DFT-r2SCAN predicts that Ni4 Sc1 Zn1 [F-43m] has a PDOS(E_F) of scandium 3d orbitals per eV per atom of Sc of 0.20, a PDOS(E_F) of nickel 3d orbitals per eV per atom of Ni of 0.72 and a PDOS(E_F) of zinc 3d orbitals per eV per atom of Zn of 0.004.
DFT-r2SCAN predicts that La2IrAgIn [P21/m] has a PDOS(E_F) of lanthanum 5d orbitals per eV per atom of La of 0.81, a PDOS(E_F) of lanthanum 4f orbitals per eV per atom of La of 0.088, a PDOS(E_F) of iridium 5d orbitals per eV per atom of Ir of 0.27, a PDOS(E_F) of silver 4d orbitals per eV per atom of Ag of 0.044, a PDOS(E_F) of indium 5s orbitals per eV per atom of In of 0.053 and a PDOS(E_F) of indium 5p orbitals per eV per atom of In of 0.62.
DFT-r2SCAN predicts that C3 Ga3 Mo2 Ta4 [C2/c] has a PDOS(E_F) of tantalum 5d orbitals per eV per atom of Ta of 0.48, a PDOS(E_F) of molybdenum 4d orbitals per eV per atom of Mo of 1.01, a PDOS(E_F) of gallium 4s orbitals per eV per atom of Ga of 0.040, a PDOS(E_F) of gallium 4p orbitals per eV per atom of Ga of 0.14 and a PDOS(E_F) of carbon 2p orbitals per eV per atom of C of 0.093.
DFT-r2SCAN gives Al3 Pd1 Pt2 Zr3 [P-62m] a PDOS(E_F) of zirconium 4d orbitals per eV per atom of Zr of 0.41, a PDOS(E_F) of palladium 4d orbitals per eV per atom of Pd of 0.064, a PDOS(E_F) of platinum 5d orbitals per eV per atom of Pt of 0.14 and a PDOS(E_F) of aluminum 3p orbitals per eV per atom of Al of 0.12.
DFT-r2SCAN gives B4 C1 Y2 [Immm] a PDOS(E_F) of yttrium 4d orbitals per eV per atom of Y of 0.38, a PDOS(E_F) of boron 2p orbitals per eV per atom of B of 0.14 and a PDOS(E_F) of carbon 2p orbitals per eV per atom of C of 0.15.
DFT-r2SCAN gives As3 Cu1 Pt4 Y2 [P-4m2] a PDOS(E_F) of yttrium 4d orbitals per eV per atom of Y of 0.62, a PDOS(E_F) of platinum 5d orbitals per eV per atom of Pt of 0.36, a PDOS(E_F) of copper 3d orbitals per eV per atom of Cu of 0.16, a PDOS(E_F) of arsenic 4s orbitals per eV per atom of As of 0.074 and a PDOS(E_F) of arsenic 4p orbitals per eV per atom of As of 0.32.
DFT-r2SCAN predicts that As2 Pd1 U1 [P4/nmm] has a PDOS(E_F) of uranium 6d orbitals per eV per atom of U of 0.14, a PDOS(E_F) of uranium 5f orbitals per eV per atom of U of 0.95, a PDOS(E_F) of palladium 4d orbitals per eV per atom of Pd of 0.28, a PDOS(E_F) of arsenic 4s orbitals per eV per atom of As of 0.009 and a PDOS(E_F) of arsenic 4p orbitals per eV per atom of As of 0.14.
DFT-r2SCAN gives Cr4 Se8 Sn1 [F-43m] a PDOS(E_F) of chromium 3d orbitals per eV per atom of Cr of 0.16, a PDOS(E_F) of tin 5s orbitals per eV per atom of Sn of 0.008, a PDOS(E_F) of tin 5p orbitals per eV per atom of Sn of 0.004 and a PDOS(E_F) of selenium 4p orbitals per eV per atom of Se of 0.14.